Computed values

formula & functional & remark & standard deviation of ε(0/-2) − E$_{VBM}$ across sites [eV] \\
\hline
low-density amorphous InGaZnO$_4$ (mass density 5.53 g/cm³) containing an O_i defect & DD-PBE0 & a learned potential made the glass; not checked against measurements, and a related check on crystals missed & 0.30 \\